Simulation summary

compound & space group & functional & N(E$_{F}$) [per eV per atom] \\
\hline
SmFeSi (samarium iron silicide) & P4/nmm & r²SCAN & 0.68 \\